Calculated properties

## α-cristobalite SiO2(101) with a single-silanol surface concentration of 4.9 × 10¹⁴ cm⁻², reaction O-SiHCl(OH)* + H2O → O-SiH(OH)2* + HCl (co-reactant's ligand exchange; following O-H* + SiHCl3 → O-SiHCl2* + HCl and then O-SiHCl2* + H2O → O-SiHCl(OH)* + HCl; the grafted Si is bonded to one O of the surface), 1.63 nm² surface cell
RPBE//r2SCAN+rVV10 results
remark: not checked against measurements
energy change on reactant adsorption (adsorbed minus separated): -0.38 eV
net energy change from isolated reactants to isolated products: -0.01 eV
energy of the separated products relative to the separated reactants for the best site identified: -0.05 eV
relative energy of the adsorbed product state before desorption (separated reactants = 0): -0.11 eV
gaseous product desorption energy: 0.09 eV